Calculations on aqueous [Pb(C10H12N2O8)]²⁻ (roughly trigonal prismatic, singlet, ligand bound by 2 amine N and 4 carboxyl O; ligand, in any protonation state: ethylenediaminetetraacetate) with B3LYP-D4/C-PCM with no outer waters yield a zero-point vibrational energy (ZPVE) of 617.8 kJ mol⁻¹ and a co-ordination number of the lead centre of 6.
With B3LYP-D4/C-PCM with no outer waters, we obtain for [Pt(C3H2O4)2]²⁻ dissolved in water (square planar, singlet, ligand bound by 4 carboxyl O; ligand, in any protonation state: malonate) a zero-point vibrational energy (ZPVE) of 289.0 kJ mol⁻¹ and a co-ordination number of the platinum centre of 4.